| compound | space group | functional | result |
|---|---|---|---|
| Cs3ZnI5 | Pnma | r²SCAN + spin-orbit coupling | valence-band spin-splitting energy 0.00 meV; linear spin-splitting coefficient for holes 0.00 eV Å; spin splitting of the conduction band 0.00 meV; spin-splitting parameter α of the conduction band 0.00 eV Å |
| EuAl2Ge2 | P-3m1 | DFT (r2SCAN) | mean Bader atomic volume of europium 20.6 Å3; mean Bader atomic volume of aluminum 9.5 Å3; mean Bader atomic volume of germanium 35.6 Å3 |
| Cs2Te3 | Cmc21 | r²SCAN+rVV10 | electron band mass 0.44 mₑ |
| MgZr4Co5 | P4/mmm | DFT (r2SCAN) | unscreened plasma energy of the conduction electrons 3.27 eV; smallest principal value of unscreened ħω_p 2.01 eV; lowest plasmon energy 15.50 eV; solar absorptance αs (opaque) 48 %; daylight transmittance of a 10 nm film 23 %; bandwidth of hyperbolic dispersion 0.00 eV |
| Zr3Ni2Pt2As4 | Pm | DFT (r2SCAN) | DOS(EF) (with SOC) 0.26 per eV per atom |
| Ba5Al2Ge7 | C2/m | DFT (r2SCAN) | elastic modulus c44 30.1 GPa; elastic modulus c55 29.6 GPa; elastic modulus c66 26.1 GPa; elastic modulus c15 1.6 GPa; elastic modulus c25 0.9 GPa; elastic modulus c35 -1.5 GPa |
| Sr2GaOsO6 | Fm-3m | DFT (r2SCAN) | distance between the nearest osmium and oxygen atoms 1.95 Å; distance between the nearest gallium and oxygen atoms 1.96 Å; distance between the nearest strontium and oxygen atoms 2.77 Å |
| Sr3Ge2As4 | P21/c | r²SCAN+rVV10 | B0 49 GPa |